[PBE] Nb (Im-3m), (111) surface, 7.6 Å film: DOS near EF (about ±0.2 eV) = 1.086 states/eV per atom
[PBEsol] monoclinic Ta2Nb2AsP3 (Cm, #8), point defect Mo_{Ta} (site 2 of 4), x_Mo = 12.5%: DOS near EF (about ±0.4 eV) = 0.243 states/eV per atom
[PET-OMat-S (machine-learned potential)] monoclinic TaW (P2/m, #10), (010) surface plane, 11.3 Å thick layer: E_surf = 2.7 J m-2
[PET-OMAD-S+D3(BJ) (machine-learned potential)] orthorhombic MoW3S8 (Imm2, #44), point defect Re_{W} (site 1 of 2), 1 in every 6 substituted: substitution energy = 1.3 eV
[PBE] GeSiC2 (P-4m2): a = 3.185 angstrom, unit cell dimension c = 4.498 angstrom
[PET-OMAD-S (machine-learned potential)] GeSb2Te4 (R-3m): average volume per atom = 29 Å³/atom
[PBE] rhombohedral TiTaCN (R3m, #160), (11-20) surface plane, 4.6 Å thick layer (remark: doubtful: it includes the strain energy of another functional's geometry): E_surf = 3.2 J m-2
[PBE0@PBE] CdZnTe2 (P3m1), (11-20) surface, 11.0 Å film: calculated band gap = 3.0 eV
[PBE] WC-type TaN, (11-20) surface plane, 7.4 Å thick layer: ⟨dNN⟩ = 2.152 angstrom, film thickness measured between the outermost atomic centers = 5.719 angstrom, minimum interatomic distance = 2.064 angstrom
[PBE] ScAg2, (100) film, thickness ≈ 7 Å, Mg substituted for the outermost Ag: ⟨dNN⟩ = 2.912 angstrom, height difference Δz between the highest and lowest atoms = 5.814 angstrom, shortest interatomic distance between a substituted site and the remainder of the film = 2.989 angstrom
[PBE] tetragonal Ag3Na5O4 (I4/mmm, #139), point defect V_{Na}^{0} (10-fold site), 24-atom supercell: total magnetic moment per cell = 0.998 μ_B, largest atomic spin magnetic moment = 0.223 μ_B
[r2SCAN] tetragonal CsOs2O6 (I41/amd, #141), point defect V_{O}^{0}, 36-atom supercell (remark: doubtful: the average over energy may be far from the value at the Fermi level itself, and can even change the other way): DOS near EF (about ±0.4 eV) = 0.524 states/eV per atom
[HSEsol] GeSb2Se4 (R3m) (remark: doubtful): calculated minimum direct band gap = 0.380 eV
[HSE06@PBE] chalcopyrite MgSiP2, (110) surface plane, 8.1 Å thick layer: electron affinity (EA) = 4.0 eV
[PET-MAD-S 1.6 (machine-learned potential)] monoclinic GeSi4C (Cm, #8): Voigt–Reuss–Hill shear modulus = 72.08 GPa, Hill Young's modulus EH = 177.2 GPa
[PBE] monoclinic SnSiO4 (C2, #5): calculated band gap = 2.7 eV
[LDA] BN, point defect S_{N} in a sheet, 1 in every 16 substituted (remark: doubtful): ionization potential = 3.1 eV
[LDA] orthorhombic SnPbGeSi (Pmm2, #25): a = 4.130 angstrom, lattice parameter b = 4.326 angstrom, unit cell dimension c = 6.294 angstrom, D_calc = 6.299 g/cc, ⟨dNN⟩ = 2.544 angstrom, mean nearest-neighbour (NN) distance of tin for a coordination number of 4 = 2.718 angstrom
[PBEsol] cubic Ni3Si (Pm-3m, #221), point defect V_{Si}^{0}, 32-atom supercell: total magnetic moment per cell = 2.555 μ_B, largest atomic spin magnetic moment = 0.133 μ_B
[HSE06@PBE] MoS2, sheet: ionization potential = 6.1 eV
[PBE+D3(BJ)] Ta4MoS10 (Cm): average volume per atom = 18 Å³/atom
[MS2] tetragonal Ge2TeS (P4/mmm, #123): average volume per atom = 23 Å³/atom
[PBEsol] orthorhombic WGeSi (Cmmm, #65): ΔEf = -0.2 eV atom⁻¹
[r2SCAN+D3(BJ)] HfZrSSe3 (C2/m): a = 25.34 angstrom, lattice parameter b = 3.732 angstrom, unit cell dimension c = 6.459 angstrom, D_calc = 6.055 g/cc, ⟨dNN⟩ = 2.632 angstrom, β angle of the conventional unit cell = 104.7 deg